Calculated properties

r2SCAN run on (001) tetragonal Sr2CuFeO3S surface in P4/nmm finished: ionization potential = 2.74 eV
r2SCAN+rVV10 run on (110) orthorhombic Ca2CoO3 surface in Immm finished: ionization potential = 3.53 eV
r2SCAN run on (111) triclinic Ag2CrF8 surface in P-1 finished: ionization potential = 7.99 eV
r2SCAN+rVV10 run on Bi2TeSe2 in Pnma, (100) surface finished: ionization potential = 5.50 eV
r2SCAN+rVV10 run on Sc2CBr2 in R-3m, (0001) surface finished: ionization potential = 5.83 eV
r2SCAN run on (100) cristobalite-type BPO4 surface finished: ionization potential = 9.24 eV
r2SCAN run on Sn2Te3 in Pnma, (001) surface finished: ionization potential = 5.07 eV
r2SCAN run on (100) tetragonal SrFeO4 surface in I4_1/a finished: ionization potential = 5.95 eV
r2SCAN+rVV10 run on (211) orthorhombic-I ZrO2 surface finished: ionization potential = 7.08 eV
r2SCAN run on (010) monoclinic Ag2HgSiSeS3 surface in Pc finished: ionization potential = 5.83 eV
r2SCAN run on (011) monoclinic LiLa2RuO6 surface in P2_1/c finished: ionization potential = 4.43 eV
r2SCAN run on (0001) rhombohedral Sr3ZnO4 surface in R-3c finished: ionization potential = 3.39 eV
r2SCAN run on (101) tetragonal Ba2ZnGe2O7 surface in P-42_1m finished: ionization potential = 5.52 eV
r2SCAN run on (001) tetragonal CuGa3P2Se2 surface in P-4m2 finished: ionization potential = 5.92 eV
r2SCAN run on (201) tetragonal Ba4OF6 surface in P4_2/nmc finished: ionization potential = 4.29 eV
r2SCAN run on (01-12) rhombohedral CaHgO2 surface in R-3m finished: ionization potential = 5.44 eV
r2SCAN+rVV10 run on (110) monoclinic K2Sb4S7 surface in C2/c finished: ionization potential = 5.28 eV
r2SCAN+rVV10 run on (10-10) wurtzite BP surface finished: ionization potential = 5.07 eV
r2SCAN run on Sr2GeSe4 in Ama2, (110) surface finished: ionization potential = 6.03 eV
r2SCAN+rVV10 run on (10-10) stillwellite-type BaBPO5 surface finished: ionization potential = 6.73 eV
r2SCAN run on (0001) rhombohedral KPd2O3 surface in R-3m finished: ionization potential = 0.83 eV
r2SCAN run on (111) tetragonal Ag4SiO4 surface in P4_2/n finished: ionization potential = 6.10 eV
r2SCAN run on (100) orthorhombic Na2ZnBr4 surface in Pnma finished: ionization potential = 7.41 eV
r2SCAN run on (001) tetragonal BaAg2GeS4 surface in I-42m finished: ionization potential = 5.27 eV
r2SCAN+rVV10 run on (11-20) rhombohedral ordered HgTe0.8Se0.2 surface in R3m finished: ionization potential = 5.11 eV
r2SCAN run on (010) orthorhombic ZnAlON surface in Pca2_1 finished: ionization potential = 5.77 eV
r2SCAN+rVV10 run on (102) tetragonal ordered BeTe0.5Se0.5 surface in I-42d finished: ionization potential = 5.83 eV
r2SCAN run on (112) tetragonal ordered AlSb0.5P0.5 surface in P-4m2 finished: ionization potential = 5.30 eV
r2SCAN+rVV10 run on (10-11) trigonal CaZn2F6 surface in P-31m finished: ionization potential = 8.06 eV
r2SCAN run on HgSc2O4 in Fd-3m, (100) surface finished: ionization potential = 5.49 eV
r2SCAN+rVV10 run on (100) orthorhombic Bi2Se2S surface in Pnma finished: ionization potential = 5.57 eV
r2SCAN run on (103) orthorhombic Na3Sr2TaO6 surface in Fddd finished: ionization potential = 4.05 eV